{"formula": "amorphous Si3N4 with 4.3 NH2 and 4.3 NH per nm²", "case": "reaction N-[C4H8O]* + RuCp2 → N-Ru(C5H5)* + [C4H8O]C5H5* (RuCp2 = bis(cyclopentadienyl)ruthenium) at a full inhibitor layer of butanal (bound by butanal → C4H8O*; 0.9 per nm²), 1.16 nm² cell, gas at 10 Pa", "xc": "transition-state theory on HSE06-D3(BJ)//r²SCAN+rVV10", "remark": "not checked against measurements; a higher saddle may lie on the way; from a constrained structure, not a true saddle; its edge-sharing tetrahedra may be unusually reactive; one patch of a glass that a learned potential made; the product can fall back, so it assumes a further step that takes 1 s; the slab has a lower form; with estimated vibrations", "log10 of the site-normalized net reaction rate in s⁻¹ at 150 °C, with competing channels neglected": -42.1, "log10 of the site-normalized net reaction rate in s⁻¹ at 250 °C, with competing channels neglected": -34.2, "log10 of the site-normalized net reaction rate in s⁻¹ at 350 °C, with competing channels neglected": -29.4}
{"formula": "bare W(110)", "case": "reaction Mo(NtBu)2(NMe2)2 → Mo(NtBu)(NMe2)2* + NtBu* (Mo(NtBu)2(NMe2)2 = bis(tert-butylimido)bis(dimethylamido)molybdenum) at a full inhibitor layer of 3-hexyne (bound by hexyne → C6H9* + ½ H2; 3.4 per nm²), less one molecule per cell,, 1.48 nm² cell, gas at 10 Pa", "xc": "transition-state theory on rev-vdW-DF2//r²SCAN+rVV10", "remark": "not checked against measurements; from a constrained structure, not a true saddle; the final products' energy is unknown; with estimated vibrations", "log10 of the site-normalized net reaction rate in s⁻¹ at 150 °C, with competing channels neglected": -57.7, "log10 of the site-normalized net reaction rate in s⁻¹ at 250 °C, with competing channels neglected": -47.9, "log10 of the site-normalized net reaction rate in s⁻¹ at 350 °C, with competing channels neglected": -41.3}
{"formula": "a-HfO2 (6.7 OH/nm²)", "case": "reaction Ru(tmm)(CO)3 → Ru(tmm)(CO)2* + CO (Ru(tmm)(CO)3 = tricarbonyl(trimethylenemethane)ruthenium) at a full inhibitor layer of bis(dimethylamino)dimethylsilane (bound by SiMe2(NMe2)2 + H* → SiC4H12N* + C2H7N; 1.7 per nm²), less one molecule per cell,, cell footprint 1.19 nm², gas pressure set to 10 Pa", "xc": "transition-state theory on rev-vdW-DF2//r²SCAN+rVV10", "remark": "not checked against measurements; a spectator ligand has slipped on or left its metal; one patch of a glass that a learned potential made; with estimated vibrations", "log10 of the site-normalized net reaction rate in s⁻¹ at 150 °C, with competing channels neglected": -13.3, "log10 of the site-normalized net reaction rate in s⁻¹ at 250 °C, with competing channels neglected": -10.8, "log10 of the site-normalized net reaction rate in s⁻¹ at 350 °C, with competing channels neglected": -9.1}
{"formula": "amorphous SiO2 with 4.1 OH per nm²", "case": "reaction O-H* + Hf(MeCp)2Me(OMe) → O-Hf(MeCp)2(OMe)* + CH4 (Hf(MeCp)2Me(OMe) = methoxo(methyl)bis(methylcyclopentadienyl)hafnium) at a full inhibitor layer of butylphosphonic acid (bound by BuPO3H2 + OH* → PC4H10O3* + H2O; 3.4 per nm²), 1.45 nm² cell, gas at 10 Pa", "xc": "transition-state theory on r²SCAN+rVV10", "remark": "not checked against measurements; from a constrained structure, not a true saddle; one patch of a glass that a learned potential made; the final products' energy is unknown; the slab has a lower form; with estimated vibrations", "log10 of the site-normalized net reaction rate in s⁻¹ at 150 °C, with competing channels neglected": -48.0, "log10 of the site-normalized net reaction rate in s⁻¹ at 250 °C, with competing channels neglected": -39.6, "log10 of the site-normalized net reaction rate in s⁻¹ at 350 °C, with competing channels neglected": -33.8}
{"formula": "bare TiN(100)", "case": "reaction MoCp2H2 → MoH2(C5H5)* + C5H5* (MoCp2H2 = bis(cyclopentadienyl)dihydridomolybdenum) at a full inhibitor layer of butanethiol (bound by BuSH → C4H9S* + ½ H2; 5.6 per nm²), less one molecule per cell,, 1.78 nm² cell, gas at 10 Pa", "xc": "transition-state theory on rev-vdW-DF2//r²SCAN+rVV10", "remark": "not checked against measurements; from a constrained structure, not a true saddle; the final products' energy is unknown; the inhibitors move aside, over an unknown barrier; the reference layer relaxed to a lower form; with estimated vibrations", "log10 of the site-normalized net reaction rate in s⁻¹ at 150 °C, with competing channels neglected": -39.8, "log10 of the site-normalized net reaction rate in s⁻¹ at 250 °C, with competing channels neglected": -32.4, "log10 of the site-normalized net reaction rate in s⁻¹ at 350 °C, with competing channels neglected": -27.3}
{"formula": "clean Ru(0001)", "case": "reaction HfCp(NMe2)3 → C11H22HfN3* + H* (by C-H scission; HfCp(NMe2)3 = (cyclopentadienyl)tris(dimethylamido)hafnium) at a full inhibitor layer of methanesulfonic acid (bound by MeSO3H → CH3SO3* + ½ H2; 5.7 per nm²), cell footprint 1.57 nm², gas pressure set to 10 Pa", "xc": "transition-state theory on rev-vdW-DF2//r²SCAN+rVV10", "remark": "not checked against measurements; a higher saddle may lie on the way; a product has no bond to the surface, and might desorb; an inhibitor lifts off the surface, over an unknown barrier; assumes that the H is carried off; includes a rearrangement of the surface; the inhibitors move aside, over an unknown barrier; with estimated vibrations", "log10 of the site-normalized net reaction rate in s⁻¹ at 150 °C, with competing channels neglected": -11.7, "log10 of the site-normalized net reaction rate in s⁻¹ at 250 °C, with competing channels neglected": -10.8, "log10 of the site-normalized net reaction rate in s⁻¹ at 350 °C, with competing channels neglected": -10.2}
{"formula": "bare Cu(111)", "case": "reaction [C5H7O2]* + Hf(NMe2)4 → NMe2* + [C5H7O2]Hf(NMe2)3* (Hf(NMe2)4 = tetrakis(dimethylamido)hafnium) at a full inhibitor layer of acetylacetone (enol) (bound by Hacac → C5H7O2* + ½ H2; 2.7 per nm²), less one molecule per cell,, 1.48 nm² cell, gas at 10 Pa", "xc": "transition-state theory on r²SCAN+rVV10", "remark": "not checked against measurements; a product has no bond to the surface, and might desorb; from a constrained structure, not a true saddle; the product can fall back, so it assumes a further step that takes 1 s; with estimated vibrations", "log10 of the site-normalized net reaction rate in s⁻¹ at 150 °C, with competing channels neglected": 2.3, "log10 of the site-normalized net reaction rate in s⁻¹ at 250 °C, with competing channels neglected": -1.6, "log10 of the site-normalized net reaction rate in s⁻¹ at 350 °C, with competing channels neglected": -4.3}
{"formula": "amorphous Ta2O5 with 4.7 OH per nm²", "case": "reaction O-H* + MoCl5 → O-MoCl4* + HCl at a full inhibitor layer of acetylacetone (enol) (bound by Hacac + OH* → C5H7O2* + H2O; 3.1 per nm²), less one molecule per cell,, 1.27 nm² cell, gas at 10 Pa", "xc": "transition-state theory on r²SCAN+rVV10", "remark": "not checked against measurements; one patch of a glass that a learned potential made; the slab has a lower form; with estimated vibrations", "log10 of the site-normalized net reaction rate in s⁻¹ at 250 °C, with competing channels neglected": 4.1, "log10 of the site-normalized net reaction rate in s⁻¹ at 400 °C, with competing channels neglected": 4.1, "log10 of the site-normalized net reaction rate in s⁻¹ at 550 °C, with competing channels neglected": 3.9}